Calculated properties

At the DFT-LDA level, hexagonal GaTe in P6_3/mmc (+5.4% [11-20]/[1-100] shear strain) shows a lowest zone-center optical phonon frequency (negative if imaginary) of 16.29 cm-1.

At the HSE06 hybrid DFT level, rock-salt YN in Fm-3m (+3% uniaxial strain along [001], other dimensions held) shows a lowest zone-center optical phonon frequency (negative if imaginary) of 73.10 cm-1.

According to r2SCAN meta-GGA, CaSbO2Cl in P21/m (-2% biaxial strain in the (001) plane) has a lowest zone-center optical phonon frequency (negative if imaginary) of 90.77 cm-1, an ε_∞ (isotropic average) of 3.709 and a n_∞ (orientational average) of 1.926.

At the r2SCAN meta-GGA level, A-type Y2O3 in P-3m1 shows a lowest zone-center optical phonon frequency (negative if imaginary) of 140.8 cm-1, a mean phonon thermal conductivity κ_ph at a temperature of 300 K of 6.252 W/(m·K), a κ_L perpendicular to c at 300 K of 6.241 W/(m·K), a phonon thermal conductivity along the c-axis at 300 K of 6.275 W/(m·K) and a mean κ_lat of the monoisotopic crystal at T = 300 K of 6.255 W/(m·K). When Y2O3 (cubic, Ia-3) is measured, the thermal conductivity is 14 W/(m K) (polycrystal, 300 K) and the thermal conductivity is 13.4 W/(m K) (single crystal).

According to PET-OMat-S (machine-learned potential), BaPdTe in F-43m has a lowest zone-center optical phonon frequency (negative if imaginary) of 32.23 cm-1.

At the DFT (PBEsol) level, rutile-type RuO2 (-0.75% (001) biaxial strain) shows a lowest zone-center optical phonon frequency (negative if imaginary) of 176.2 cm-1.

At the DFT (PBEsol) level, Sc3In2YN6 in Amm2 shows a lowest zone-center optical phonon frequency (negative if imaginary) of 102.2 cm-1, a mean phonon thermal conductivity κ_ph at a temperature of 300 K of 8.910 W/(m·K) and a mean κ_lat of the monoisotopic crystal at T = 300 K of 8.914 W/(m·K).

At the PET-OMat-S (machine-learned potential) level, beta-Sn in I4_1/amd shows a lowest zone-center optical phonon frequency (negative if imaginary) of 59.23 cm-1.

At the r²SCAN+rVV10 level, As2Se3 in Pnma shows a lowest zone-center optical phonon frequency (negative if imaginary) of 10.72 cm-1.

At the DFT (PBEsol) level, Sr2SeH2 in I4/mmm (constrained to the Sr2TeH2 lattice) shows a lowest zone-center optical phonon frequency (negative if imaginary) of 62.04 cm-1, an ε_∞ (isotropic average) of 5.173, a n_∞ (orientational average) of 2.275 and a n_e − n_o of 0.010.

According to DFT-LDA, Ca3Hg2Ga in P4/mmm has a lowest zone-center optical phonon frequency (negative if imaginary) of 50.33 cm-1.

At the MACE-MPA-0 (machine-learned potential) level, La2Rh6BC in Fm-3m shows a lowest zone-center optical phonon frequency (negative if imaginary) of 78.84 cm-1.